Simulation summary

With transition-state theory on HSE06-D3(BJ)//r²SCAN+rVV10, we obtain for the reaction [C6H4N3]* + RuO4 → [C6H4N3]O2RuO2* at a full inhibitor layer of benzotriazole (bound by benzotriazole + OH* → C6H4N3* + H2O; 2.1 per nm²) on a-SiO2 (4.1 OH/nm²) (1.45 nm² cell, gas at 10 Pa) (remark: not checked against measurements; one patch of a glass that a learned potential made; the product can fall back, so it assumes a further step that takes 1 s; the slab has a lower form; with estimated vibrations) a log10 of the net rate per site in s⁻¹, ignoring competing reactions (150 °C) of -0.3, a log10 of the net rate per site in s⁻¹, ignoring competing reactions (250 °C) of -0.2 and a log10 of the net rate per site in s⁻¹, ignoring competing reactions (350 °C) of 0.0.